| Compound | Symmetry | System | Functional | Remark | Result |
|---|---|---|---|---|---|
| apatite-type Gd5Si3O12N | - | - | hybrid DFT (HSE06) | - | calculated direct gap E_g^dir 3.39 eV |
| ScTi3N2 | #194 | - | DFT (r2SCAN) | - | calculated band gap 0.00 eV |
| CsCl-type TiTc | - | - | DFT (PBEsol) | - | density ρ 8.38 g/cc; DOS(E_F) 0.79 per eV per atom |
| Hf4CuAu3 | #25 | - | DFT (r2SCAN) | - | calculated band gap 0.00 eV |
| Ga4Al2O9 | #12 | carriers: electrons | HSE06 with spin-orbit coupling where it matters, at 300 K | - | conduction-band DOS effective mass from HSE06 0.41 m₀ |
| PbHg6Al8Te20 | #82 | - | r²SCAN+rVV10 | - | E_form -0.38 eV atom⁻¹ |
| Ti3Mo2Ru2 | R-3m | (01-18) surface | DFT (r2SCAN) | - | γ_surf 3.08 J/m2 |
| In3TaO7 | #20 | - | DFT (r2SCAN) | - | total magnetic moment per atom 0.00 μB/atom |
| RbNaLi6Si8O20 | C2/m | - | r²SCAN+rVV10 | - | cell volume per atom 12.5 Å³/atom |
| PbLu15Ti16O56 | #8 | - | DFT (r2SCAN) | - | energy relative to the most stable decomposition products 25 meV/atom |
| CsCdP | #63 | neutral Cd vacancy (VCd) | DFT (r2SCAN) | - | change in total supercell magnetisation on introducing a vacancy 0.00 μ_B |
| CuHgTeI | #33 | - | hybrid DFT (HSE06) | - | calculated direct gap E_g^dir 1.71 eV |
| V2WMo2O12 | P21/c | - | hybrid DFT (HSE06) | - | calculated band gap 2.57 eV |
| CsY4SnS4 | #166 | - | DFT (r2SCAN) | - | E_form -1.90 eV atom⁻¹ |
| Hf3Ir2CuInSb2 | #44 | neutral Cu vacancy (VCu) | DFT (r2SCAN) | - | change in total supercell magnetisation on introducing a vacancy 0.97 μ_B |
| LiCo3O6 | #12 | - | DFT (r2SCAN) | - | maximum on-site magnetic moment 0.75 μ_B; saturation magnetization 0.00 T; energy advantage of parallel spin alignment over the best alternative arrangement -6 meV per magnetic atom |
| MgV3O6 | P1 | - | r²SCAN+U | - | maximum on-site magnetic moment 1.47 μ_B; saturation magnetization 0.52 T; energy advantage of parallel spin alignment over the best alternative arrangement 2 meV per magnetic atom |
| CsBaTa3Ru8In2Sn5 | #47 | - | r²SCAN+rVV10 | - | E_form -0.32 eV atom⁻¹ |
| Tl2NpO4 | I4/mmm | - | DFT (r2SCAN) | - | density ρ 9.04 g/cc; energy relative to the most stable decomposition products -7 meV/atom; cohesion energy 4.97 eV atom⁻¹ |
| SrCa2O3 | #70 | - | DFT (r2SCAN) | - | shear elastic modulus 72 GPa; Young's modulus E 175 GPa |
| WFeSi | #62 | - | DFT (r2SCAN) | - | E_form -0.17 eV atom⁻¹ |
| Cd7Zn2(OH)Se2S6Cl(001) surface | #11 | - | r²SCAN+D3 | - | VBM depth below vacuum (semi-local functional) 7.04 eV; E_vac − E_CBM (semilocal DFT) 5.40 eV |
| Zr5Te6 | #194 | - | r²SCAN+rVV10 | the magnetic order is undecided | maximum on-site magnetic moment 0.32 μ_B; saturation magnetization 0.06 T; modulus of the electron spin polarization P(E_F) 45 %; energy advantage of parallel spin alignment over the best alternative arrangement 1 meV per magnetic atom |
| HfTe8 | #162 | - | r²SCAN+rVV10 | - | cell volume per atom 33.5 Å³/atom |